crystal	symmetry	case	functional	remark	formation energy from the elements [eV atom⁻¹]	experiment
rhombohedral KCuNb2O6	R32	-	DFT-PBE	-	-2.13	-
rhombohedral NaYO2	R-3m	-	DFT-PBE	-	-2.78	-
monoclinic Au5CuSn6	C2/m	-	MACE-MPA-0 (machine-learned potential)	-	-0.16	-
TaNbAs2P2	Cm	-	DFT-PBEsol	-	-0.65	-
trigonal YIn2N3	P-3m1	-	DFT-PBE	-	-0.37	-
rhombohedral BiSbTe3	R3m	-	PBE+D3(BJ)	-	-0.17	-
tetragonal Ta2Mo2CN	I-4m2	-	DFT-PBEsol	-	-0.51	-
hexagonal Ge3C	P63mc	-	DFT (LDA)	doubtful: it includes the strain energy of another functional's geometry	0.60	-
TiSiC2	P63mc	-	DFT (LDA)	doubtful: it includes the strain energy of another functional's geometry	-0.08	-
ZrTiSi4	Amm2	-	DFT-PBE	doubtful: it includes the strain energy of another functional's geometry	-0.61	-
tetragonal Ti3ZrO8	P-42m	-	DFT-PBEsol	-	-3.13	-
tetragonal Pb2SnSe2Te	I4/mmm	-	DFT (LDA)	-	-0.43	-
rhombohedral CdIn4As4Se	R3m	-	DFT-PBE	-	-0.31	-
CeHf3O8	Pm-3m	-	DFT-PBE	-	-3.43	-
orthorhombic PtNiGeSi	Pmn21	-	DFT-PBEsol	-	-0.54	-
monoclinic LiAsSe2	C2/m	-	PBE+D4	doubtful: it includes the strain energy of another functional's geometry	-0.54	-
monoclinic BaSeS	Cc	-	DFT-PBE	-	-1.39	-
MoSiC2	P63mc	-	PET-OMat-S (machine-learned potential)	-	0.28	-
tetragonal HfSnO4	I41/amd	-	DFT-PBE	-	-2.36	-
trigonal CsRb2Sn3Br9	P-3m1	-	SevenNet-0 (machine-learned potential)	-	-1.32	-
tetragonal Sr4Bi2O	I4/mmm	-	DFT-PBEsol	doubtful: it includes the strain energy of another functional's geometry	-1.64	-
Pb3SSeTe	P3m1	-	PET-OMAD-S (machine-learned potential)	-	-0.47	-
trigonal MgZn3S2Se2	P3m1	-	PBEsol+D3(BJ)	doubtful: it includes the strain energy of another functional's geometry	-0.77	-
orthorhombic WMoS3O	Amm2	-	DFT-PBE	doubtful: it includes the strain energy of another functional's geometry	-0.72	-
trigonal SnSSe	P3m1	-	optB88-vdW	-	-0.38	-
orthorhombic WHfS4	Imma	-	DFT-PBEsol	-	-1.04	-
monoclinic Sn2Pt2S7Se	Cm	sheet, 1 ML	PBE+D3(BJ)	-	-0.40	-
L10 NiCu	P4/mmm	-	PW91	doubtful: it includes the strain energy of another functional's geometry	0.07	-
orthorhombic KNaMn2Fe2As4	Cmm2	-	DFT-PBEsol	-	-0.26	-
tetragonal WO3	P4/ncc	-	DFT-PBEsol	-	-2.22	WO3 (monoclinic, P21/c): formation enthalpy = -842.7 kJ/mol (298 K)
MgZnSn2O6	R3	-	DFT-PBE	-	-1.80	-
Mg6SeSTe4	C2/m	-	DFT-PBE	doubtful: it includes the strain energy of another functional's geometry	-0.95	-